Within DFT-PBEsol, KScBi2O6 (R3) (R3 order with 50% unlike pairs) is found to have a formation energy from the elements of -1.8 eV atom⁻¹.

Within r²SCAN+rVV10, a sheet of HfZrS2Te2 (+1.5% uniaxial strain in its plane, at right angles to a shortest lattice vector, other dimensions held) is found to have a calculated electronic band gap of 0.0 eV.

Sr2La2NiW2O12 (R-3m) (pressurized to 5 GPa) was studied in DFT-r2SCAN, where its ΔV/V_0 equals -3.371 %.

Within DFT-HSE06, SrPtSb2O6 (R3) is found to have a calculated electronic band gap of 2.5 eV.

Within DFT-PBEsol, Ni2CuSn4 (R-3m) (-1% biaxial strain parallel to (0001)) is found to have a DOS within ~0.2 eV of E_F of 0.357 states/eV per atom, an E_strained − E_unstrained of 2.080 meV atom⁻¹ and an average in-plane stress (tensile positive) of -1.786 GPa.

Within rev-vdW-DF2, Mg3HfIr8 (P3m1) is found to have a DOS within ~0.4 eV of E_F of 0.634 states/eV per atom.

BaCaZr2O6 (P4/mmm) was studied in DFT-HSE06, where its calculated direct band gap equals 4.856 eV.

CO2-III ([100] axis strained uniaxially by -1.2%) was studied in r²SCAN-L, where its hole conductivity effective mass (directional harmonic mean) equals 3.320 m₀.

PuNTe (P4/nmm) (+3% biaxial strain parallel to (001)) was studied in PBEsol+SOC, where its net magnetic moment μ equals 1.0 μB per atom.

PdNb2S6 (C2/m) (+2.4% biaxial strain parallel to (010)) was studied in vdW-DF2, where its calculated electronic band gap equals 0.0 eV.

KIrS2 (R-3m) was studied in DFT-r2SCAN, where its K_0 equals 78 GPa.

Within MACE-MPA-0 (machine-learned potential), ZrNb2SiC4 (P3m1) is found to have a lowest zone-centre optic mode frequency (negative when imaginary) of 66.05 cm^-1.

Within rev-vdW-DF2, Sn2SeTe (Cm) ([100] axis strained uniaxially by +0.5%) (remark: doubtful: the gap is so narrow that the bands may be inverted) is found to have a hole conductivity effective mass (directional harmonic mean) of 0.133 m₀.

AgPtCu2 (P2/c) (+2% biaxial strain parallel to (001)) was studied in DFT-r2SCAN, where its average volume per atom equals 14 Å³/atom.

TiFe2In (P4/mmm) (90-degree spiral spin configuration) was studied in DFT (LDA) (remark: doubtful: it includes the strain energy of another functional's geometry), where its energy referenced to the calculation started from parallel spins equals 6.524 meV per Fe atom.

Co4Ga3Al (R-3m) was studied in MACE-MPA-0 (machine-learned potential), where its formation energy from the elements equals -0.4 eV atom⁻¹.

Within rVV10, C34H20F4O2 (P-1) is found to have a calculated electronic band gap of 1.0 eV.

C9Fe3O9Te2 (P-1) (pressurized to 0.5 GPa) was studied in r²SCAN+rVV10, where its longest Fe–neighbour distance in the first coordination sphere equals 1.781 Å and its ΔV/V_0 equals -3.722 %.

Hf2Co3Ni4 (C2/m) was studied in DFT-r2SCAN, where its net magnetic moment μ equals 0.5 μB per atom.

Within r²SCAN+rVV10, Ni5GeS2 (I4/mmm) is found to have an average volume per atom of 13 Å³/atom.

Within MACE-MPA-0 (machine-learned potential), Co2Ag3Al2 (C2/m) is found to have a K_0 of 105 GPa.

Within DFT (LDA), BaAgSeF (P4/nmm) is found to have a single-crystal elastic constant C13 of 59.16 GPa, a single-crystal elastic constant C33 of 79.74 GPa, a single-crystal elastic constant C44 of 38.73 GPa, a Poisson's ratio (Hill) of 0.314, a polycrystalline longitudinal sound velocity of 4.047 km/s and an aggregate shear-wave velocity V_S of 2.107 km/s.

Within DFT-r2SCAN, MgZn2InGaO6 (Pm) (+0.5% biaxial strain parallel to (001)) is found to have a unit-cell edge length a of 5.768 Å, a b-axis lattice constant of 3.323 Å, a c of 13.85 Å, a mass per unit volume of 5.499 g/cm³, a mean nearest-neighbour (NN) spacing of 1.969 Å and a shortest bond length from In to its first coordination sphere of 2.003 Å.

Within TASK, NaHoS2 (R-3m) (remark: not the ground state) is found to have a net magnetic moment μ of 1.0 μB per atom.

Within optB88-vdW, GaSnBi (I4mm) (+0.5% biaxial strain parallel to (100)) is found to have a DOS within ~0.2 eV of E_F of 0.522 states/eV per atom and an average band velocity magnitude at E_F of 10.63 10⁵ m/s.

Within r²SCAN+D3(BJ), O (P42/mnm) (pressurized to 2 GPa) is found to have a max. atomic spin moment m_s of 0.831 μB and a median of the optical transition energies of 15.13 eV.

Within DFT-PBEsol, Cr3AgSe8 (C2/m) ((010)-layered antiferromagnetic order) is found to have a max. atomic spin moment m_s of 2.715 μB and an E − E(FM start) of 15.45 meV per Cr atom.

MgSb2O6 (P-421m) was studied in SevenNet-0 (machine-learned potential), where its Hill-averaged shear modulus G_H equals 73.65 GPa, its polycrystalline Young's modulus (Hill) equals 189.4 GPa, its single-crystal elastic constant C11 equals 206.4 GPa, its single-crystal elastic constant C12 equals 124.2 GPa, its single-crystal elastic constant C13 equals 101.0 GPa and its single-crystal elastic constant C33 equals 261.4 GPa.

Within evGW0@PBEsol, C2N2Te3 (Pnma) (pressurized to 2 GPa) is found to have a calculated electronic band gap of 2.7 eV.

CaPd2GeSi (P4/nmm) was studied in MACE-MPA-0 (machine-learned potential) (remark: without LO-TO splitting), where its highest Γ-point phonon frequency equals 303 cm^-1.

Sc2Sn2O7 (C2/m) was studied in rigid-ion Morse (force field), where its lowest zone-centre optic mode frequency (negative when imaginary) equals 35.31 cm^-1.

Zn2Hg2SSe3 (P3m1) was studied in PET-MAD-S 1.6 (machine-learned potential), where its single-crystal elastic constant C44 equals 17.14 GPa, its Poisson's ratio (Hill) equals 0.338, its polycrystalline longitudinal sound velocity equals 3.504 km/s, its aggregate shear-wave velocity V_S equals 1.732 km/s and its θ_D^el equals 197.4 K.